DFT results

HSE06-D3//r2SCAN+rVV10 predicts that the CO₂ + bare rutile SnO₂(110) system (non-dissociative adsorption, θ = 0.78 nm⁻²) (remark: depends on the slab's thickness) has an electronic adsorption energy ΔE_ads, exothermic negative of -0.80 eV. optB88-vdW//rev-vdW-DF2 gives HCOOH adsorbed on an Ir(111) slab already carrying 2.5 Me-amd per nm² (1.61 nm² cell, Me-amd: N,N'-dimethylacetamidinate) (remark: the same calculation in rev-vdW-DF2 missed its lab check on clean surfaces) an adsorbate binding energy (negative = attractive) of -0.96 eV. optB88-vdW//rev-vdW-DF2 predicts that Ru(dmpd)2 adsorbed on Ru(10-15) precovered with 5.9 CO per nm² (1.69 nm² cell, dmpd: 2,4-dimethylpentadienyl) (remark: the same calculation in rev-vdW-DF2 missed its lab check on clean surfaces) has an adsorbate binding energy (negative = attractive) of -3.34 eV. RPBE//rev-vdW-DF2 gives AlCl₃ adsorbed on the CH₃CH(CH₃)O-precovered Al-terminated Al₃Ti(110) surface (3.6 CH₃CH(CH₃)O/nm²) (lateral cell area: 1.4 nm²) (remark: the same calculation in rev-vdW-DF2 missed its lab check on clean surfaces; the layer rearranges into a higher form than its reference, and a lower one may exist; an adsorbed state may be short-lived) an adsorbate binding energy (negative = attractive) of 0.10 eV and an E_ads − E_ads(clean surface), positive if weaker of 1.32 eV. ωB97M-V//r2SCAN+rVV10 predicts that CF adsorbed on Si(100)-(2×1) with one OH and one H per dimer, all OH on the same side of the row (non-dissociative adsorption, θ = 0.85 nm⁻²) (remark: not checked against measurements; the surface is metastable, as it has a lower form; at best metastable, as a reacted form is lower in r2SCAN+rVV10) has an electronic adsorption energy ΔE_ads, exothermic negative of 0.08 eV. r2SCAN+rVV10//rev-vdW-DF2 predicts that H2 adsorbed on Al/Rh-terminated RhAl(110) precovered with 13.8 H per nm² (1.01 nm² cell) (remark: the same calculation in rev-vdW-DF2 missed its lab check on clean surfaces) has an adsorbate binding energy (negative = attractive) of -0.05 eV. rev-vdW-DF2 predicts that SiH₂Cl₂ adsorbed on Si-terminated CoSi₂(111) precovered with 0.7 iPr-dad per nm² (1.49 nm² cell, iPr-dad: 1,4-diisopropyl-1,4-diazabutadiene) (remark: this method missed its lab check on clean surfaces) has an adsorbate binding energy (negative = attractive) of -0.44 eV. ωB97M-V//r2SCAN+rVV10 predicts that GeCl4 adsorbed on bare monoclinic HfO2(-111) (coverage 0.76 per nm², intact) (remark: not checked against measurements; at best metastable, as a reacted form is lower in r2SCAN+rVV10) has an electronic adsorption energy ΔE_ads, exothermic negative of -1.91 eV. r2SCAN+rVV10//rev-vdW-DF2 predicts that atomic I adsorbed on Si-terminated C54-TiSi2(111) precovered with 6.6 I per nm² (lateral cell area: 1.36 nm²) (remark: the same calculation in rev-vdW-DF2 missed its lab check on clean surfaces; the surface itself rearranges) has an adsorbate binding energy (negative = attractive) of -1.52 eV and an E_ads − E_ads(clean surface), positive if weaker of 0.94 eV. ωB97M-V//r2SCAN+rVV10 predicts that hexafluorobutadiene adsorbed on fluorinated bixbyite Y2O3(111), with 3.1 bridging F per nm² (non-dissociative adsorption, θ = 0.52 nm⁻²) (remark: not checked against measurements; at best metastable, as a reacted form is lower in r2SCAN+rVV10) has an electronic adsorption energy ΔE_ads, exothermic negative of -2.35 eV. r2SCAN+rVV10 gives SiHMe3 adsorbed on fluorinated rutile TiO2(110), with 5.2 terminal F and 5.2 bridging F per nm² (non-dissociative adsorption, θ = 0.87 nm⁻²) (remark: not checked against measurements; depends on the slab's thickness; the surface is metastable, as it has a lower form; at best metastable, as a reacted form is lower in r2SCAN+rVV10) an electronic adsorption energy ΔE_ads, exothermic negative of -0.34 eV. optB88-vdW//rev-vdW-DF2 predicts that (CH₃)₃CNH₂ adsorbed on Rh(111) with a precoverage of 3.0 PF₃ nm⁻² (lateral cell area: 1.01 nm²) (remark: the same calculation in rev-vdW-DF2 missed its lab check on clean surfaces) has an adsorbate binding energy (negative = attractive) of -1.84 eV and an E_ads − E_ads(clean surface), positive if weaker of -0.33 eV. RPBE//rev-vdW-DF2 predicts that Cu(hfac)(cod) adsorbed on Al-terminated θ-CuAl2(001) precovered with 21.9 Cu per nm² (1.83 nm² cell, cod: 1,5-cyclooctadiene, hfac: hexafluoroacetylacetonate) (remark: the same calculation in rev-vdW-DF2 missed its lab check on clean surfaces; the surface itself rearranges; the layer rearranges into a lower form than its reference; an adsorbed state may be short-lived; it may split as it lands; the layer is metastable) has an adsorbate binding energy (negative = attractive) of 0.22 eV. r2SCAN+rVV10//rev-vdW-DF2 predicts that Ti(N(CH3)2)2Cl2 adsorbed on Al-terminated γ-TiAl(110) precovered with 3.7 N(CH3)2 per nm² (1.37 nm² cell) (remark: the same calculation in rev-vdW-DF2 missed its lab check on clean surfaces; the slab's lower magnetic state isn't used) has an adsorbate binding energy (negative = attractive) of -0.64 eV. RPBE//rev-vdW-DF2 predicts that CH₂CCH₂ adsorbate on the Si-terminated (011) surface of IrSi (axis setting b < a < c) precovered with 16.5 Si atoms per nm² (lateral cell area: 1.57 nm²) (remark: the same calculation in rev-vdW-DF2 missed its lab check on clean surfaces; the surface itself rearranges) has an adsorbate binding energy (negative = attractive) of -1.84 eV and an E_ads − E_ads(clean surface), positive if weaker of -0.91 eV. RPBE//rev-vdW-DF2 predicts that SiH₂Cl₂ on Si-terminated tetragonal WSi₂(112) with 14.5 preadsorbed F atoms per nm² (lateral cell area: 1.24 nm²) (remark: the same calculation in rev-vdW-DF2 missed its lab check on clean surfaces; the surface itself rearranges; the layer rearranges into a lower form than its reference; the layer has a lower arrangement that the search missed; may include a further rebuilding of the surface) has an adsorbate binding energy (negative = attractive) of 0.25 eV and an E_ads − E_ads(clean surface), positive if weaker of 0.07 eV. rev-vdW-DF2 predicts that SiH₃CH₃ on Co/Si-terminated CoSi(100) with 1.3 iPr-amd nm⁻² preadsorbed (1.56 nm² cell, iPr-amd: N,N'-diisopropylacetamidinate) (remark: this method missed its lab check on clean surfaces; it may split as it lands) has an adsorbate binding energy (negative = attractive) of -1.13 eV. r2SCAN+rVV10 gives Mo(CO)6 adsorbed on fluorinated bixbyite In2O3(111), with 3.4 bridging F per nm² (coverage 0.56 per nm², intact) (remark: not checked against measurements) an electronic adsorption energy ΔE_ads, exothermic negative of -0.71 eV. rev-vdW-DF2 gives SiH₂I₂ on Si-terminated tetragonal MoSi₂(112) with 1.8 C₆H₆ nm⁻² preadsorbed (lateral cell area: 1.65 nm²) (remark: this method missed its lab check on clean surfaces) an adsorbate binding energy (negative = attractive) of -0.70 eV. ωB97M-V//r2SCAN+rVV10 gives MoO₂Cl₂ on bare (11-20)-oriented 4H-SiC (non-dissociative adsorption, θ = 0.93 nm⁻²) (remark: the same calculation in r2SCAN+rVV10 missed its lab check; partly dissociated, with a bond stretched by over 18%) an electronic adsorption energy ΔE_ads, exothermic negative of -5.21 eV. rev-vdW-DF2 predicts that Si₂Cl₆/NiSi₂(111) (Si-terminated, Si precoverage 15.6 nm⁻²) (lateral cell area: 1.15 nm²) (remark: this method missed its lab check on clean surfaces) has an adsorbate binding energy (negative = attractive) of -0.45 eV and an E_ads − E_ads(clean surface), positive if weaker of 0.05 eV. RPBE//rev-vdW-DF2 predicts that MoF₅ adsorbed on the Mo(110) surface precovered with 10.7 × 10^14 F atoms/cm² (lateral cell area: 1.12 nm²) (remark: the same calculation in rev-vdW-DF2 missed its lab check on clean surfaces; the layer rearranges into a higher form than its reference, and a lower one may exist; an adsorbed state may be short-lived; it may split as it lands; the layer has a lower arrangement that the search missed) has an adsorbate binding energy (negative = attractive) of -0.75 eV and an E_ads − E_ads(clean surface), positive if weaker of 1.87 eV. rev-vdW-DF2 gives Al(CH3CH(CH2)CH3)3 adsorbed on Al/Sc-terminated Al3Sc(111) precovered with 2.5 CH3CH(CH2)CH3 per nm² (lateral cell area: 2.03 nm²) (remark: this method missed its lab check on clean surfaces) an adsorbate binding energy (negative = attractive) of -1.19 eV and an E_ads − E_ads(clean surface), positive if weaker of 0.37 eV. rev-vdW-DF2//r2SCAN+rVV10 gives SiMe3Cl adsorbed on bare zinc-blende ZnS(110) (coverage 0.82 per nm², intact) (remark: the same calculation in r2SCAN+rVV10 missed its lab check) an electronic adsorption energy ΔE_ads, exothermic negative of -0.57 eV. r2SCAN+rVV10 predicts that ZnEt2 adsorbed on bare Ge(111), with adatoms and rest atoms (2×2) (coverage 0.60 per nm², intact) (remark: this method missed its lab check; at best metastable, as a reacted form is lower in r2SCAN+rVV10) has an electronic adsorption energy ΔE_ads, exothermic negative of -0.70 eV. RPBE-D3//r2SCAN+rVV10 gives adsorbed SiH₂Cl₂ on a GaN(0001) surface with H on 75% of the top Ga atoms (non-dissociative adsorption, θ = 0.95 nm⁻²) (remark: not checked against measurements; the slab has an unscreened polarization field; at best metastable, as a reacted form is lower in r2SCAN+rVV10; a bond of the surface opens) an electronic adsorption energy ΔE_ads, exothermic negative of -0.58 eV. ωB97M-V//r2SCAN+rVV10 gives Ti(OiPr)4 adsorbed on amorphous Al2O3 with 7.2 F per nm² (coverage 0.45 per nm², intact) (remark: not checked against measurements; one small patch, and a learned potential made the glass; the surface is metastable, as it has a lower form; a bond of the surface opens) an electronic adsorption energy ΔE_ads, exothermic negative of -3.07 eV. RPBE-D3//r2SCAN+rVV10 predicts that RuCp2 on bare GaP(110) (non-dissociative adsorption, θ = 0.80 nm⁻²) (remark: the same calculation in r2SCAN+rVV10 missed its lab check) has an electronic adsorption energy ΔE_ads, exothermic negative of -0.54 eV. rev-vdW-DF2 gives SiH₃N(CH₃)₂ on Si-terminated PtSi(011) (cell axes b < a < c) pre-covered with 6.3 Cl/nm² (lateral cell area: 1.58 nm²) (remark: this method missed its lab check on clean surfaces) an adsorbate binding energy (negative = attractive) of -0.35 eV. rev-vdW-DF2 predicts that SiH3N(CH3)2 adsorbed on Ni-terminated δ-Ni2Si(100) (axes b < a < c) precovered with 22.9 Ni per nm² (1.05 nm² cell) (remark: this method missed its lab check on clean surfaces; a pose with a barely broken bond is lower; an adsorbed state may be short-lived; it may split as it lands) has an adsorbate binding energy (negative = attractive) of -2.05 eV. rev-vdW-DF2 predicts that Si2H6 adsorbed on Ni/Si-terminated NiSi(111) precovered with 2.6 PF3 per nm² (1.16 nm² cell) (remark: this method missed its lab check on clean surfaces) has an adsorbate binding energy (negative = attractive) of -0.39 eV. RPBE-D3//r2SCAN+rVV10 predicts that (2,4-dimethylpentadienyl)(ethylcyclopentadienyl)ruthenium adsorbed on bare α-MoO3(010) (coverage 0.77 per nm², intact) (remark: not checked against measurements; the gap nearly closes, so it's sensitive to the cell and method) has an electronic adsorption energy ΔE_ads, exothermic negative of -1.02 eV.